DFT results

With PET-OMat-S (machine-learned potential), we obtain for chalcopyrite ZnGeAs2 (space group I-42d) (+1.2% biaxial strain in the (110) plane) an E_strained − E_unstrained of 2.846 meV/atom and a mean in-plane stress σ∥ (positive = tensile) of 1.551 GPa.